Simulation summary

Cs4I3F (space group Pm-3m) by DFT-LDA → mean high-frequency relative permittivity 2.841, mean long-wavelength refractive index 1.686, optical anisotropy Δn (n_e − n_o) 0.000
ordered Li₀.₅Na₀.₅Cl (space group I4̄2d) by DFT (PBEsol) → θ_D^el 180.6 K
AlGa₂PSb₂ (space group P3m1), -1.5% strain applied along the [11̄00] axis by PET-OMat-S (machine-learned potential) → volume 26.8 A^3/atom
In₃NiCo₂ (space group P4/mmm) by r2SCAN meta-GGA → cell parameter a 3.126 Å, c 9.278 Å, density 9.545 g/cm3, nearest-neighbor distance averaged over all atoms 2.692 Å, average distance between In and its 8 nearest neighbours 2.697 Å
Zn₂Cd₃Se₃STe (space group Cm) by DFT (PBEsol) → volume 25.9 A^3/atom
AuPtCa₂ (space group Amm2) by r2SCAN meta-GGA → electron-phonon coupling strength λ 0.151, 300 K electron mean free path 24.04 nm
Rb5AuI4 (space group I4/mmm), +0.5% biaxial strain in the (001) plane by r2SCAN meta-GGA → cell parameter a 5.213 Å, c 36.56 Å, density 3.784 g/cm3, nearest-neighbor distance averaged over all atoms 3.624 Å, min. I–1NN distance 3.624 Å, maximum distance from I to its first-shell neighbors 3.727 Å
ordered NbAs₀.₂₅P₀.₇₅ (space group C2) by r2SCAN meta-GGA → density 6.856 g/cm3, nearest-neighbor distance averaged over all atoms 2.545 Å, cell parameter a 4.763 Å, unit-cell parameter b 11.52 Å, c 4.763 Å, β (conventional cell) 90.39 °
CuAg2SbTe4 (space group Cmmm) by r2SCAN meta-GGA → formation enthalpy -0.03 eV atom⁻¹
TiGa₂MgO₆ (space group R3), with the lattice vectors of MgAl₂TiO₆ by HSE06 hybrid DFT (remark: without LO-TO splitting) → highest-frequency Γ mode without LO–TO splitting 778 1/cm
MgCeSn (space group I4/mmm), +3% biaxial strain in the (100) plane, other dimensions held by DFT (PBEsol) → nearest-neighbor distance averaged over all atoms 3.167 Å, min. Sn–1NN distance 3.125 Å, maximum distance from Sn to its first-shell neighbors 3.301 Å
AgPtY₂ (space group P4/mmm) by DFT (PBEsol) → electronic DOS in a window of about ±0.2 eV centered on the Fermi energy 0.689 states/eV per atom, average v_F 5.567 10⁵ m/s, G_H 31.94 GPa, Young's modulus (Voigt–Reuss–Hill average) 86.14 GPa, c11 133.1 GPa, c12 80.88 GPa
BeBa₃N₂O (space group P4/mmm) by SevenNet-0 (machine-learned potential) (remark: without LO-TO splitting) → highest-frequency Γ mode without LO–TO splitting 1272 1/cm
ZnRu₂Y₂ (space group Immm) by HSEsol → calculated band gap 0.00 eV
Ga₃InTe₂S₂ (space group P3m1), shear strain of +2.25% between the [11̄00] and [112̄0] directions by HSE12s → calculated smallest direct gap 0.545 eV
PtCo₂Ti (space group P4/mmm), -2.25% isotropic strain within the (001) plane by DFT (PBEsol) (remark: doubtful: the cells may be in different spin or electronic states, so their differences needn't come from the stated change) → volume 12.0 A^3/atom